Computed values

Q: What does DFT-PBEsol give for monoclinic CaMg2WO6 (P21/c, no. 14)?
A: The Ca3WO6–Mg3WO6 mixing energy (P21/c endmembers as reference) is 52.10 meV atom⁻¹.